Compound & Case & Method & Remark & ΔEf with respect to the bulk rutile (P42/mnm) phase and free HCl and H₂O at 0 K [meV per cation] \\
\hline
a free-standing (110) film of 4 cation layers cut from rutile (P42/mnm) TiO2 & 2×1 cell, with 1 × (O replaced by 2 Cl) on each face per 38 Å² cell & HSE06 on r²SCAN+rVV10 geometries & not checked against measurements; these methods wrongly put other TiO2 phases below rutile & 75.8 \\